ordered Zr<sub>0.5</sub>Ti<sub>0.5</sub>O<sub>2</sub> in Cmmm, under biaxial strain of +0.5% in the (001) plane by PBEsol → hole effective mass (harmonic mean over directions) 2.094 m₀, ΔE vs. the undeformed cell 0.508 meV atom⁻¹, mean in-plane stress σ<sub>∥</sub> (positive = tensile) 1.757 GPa
CsAgCl<sub>2</sub> in P-3m1 by PBEsol (remark: doubtful) → hole effective mass (harmonic mean over directions) 1.451 m₀
Ga<sub>5</sub>AlN<sub>6</sub> in P3m1, uniaxial strain ε = -0.5% along [11-20] by PBEsol → hole effective mass (harmonic mean over directions) 0.522 m₀, ΔE vs. the undeformed cell 0.266 meV atom⁻¹, uniaxial stress (tension positive) -1.443 GPa
ordered Ge<sub>0.5</sub>Si<sub>0.5</sub>S<sub>2</sub> in I-4 by RPBE → hole effective mass (harmonic mean over directions) 1.617 m₀
ordered Si<sub>2.5</sub>Ge<sub>0.5</sub>N<sub>4</sub> in Pm, (001) in-plane biaxial strain of +3%, no out-of-plane cell relaxation by PBE → hole effective mass (harmonic mean over directions) 1.089 m₀, ΔE vs. the undeformed cell 30.53 meV atom⁻¹, mean in-plane stress σ<sub>∥</sub> (positive = tensile) 14.18 GPa
Rb2NaSbCl6 in Fm-3m, No. 225, in the Rb2CuSbCl6 lattice by optB88-vdW → hole effective mass (harmonic mean over directions) 1.948 m₀
LaOH in Fddd by PBE → hole effective mass (harmonic mean over directions) 1.183 m₀
CaHfS<sub>3</sub> in P3m1 by PBE → hole effective mass (harmonic mean over directions) 0.649 m₀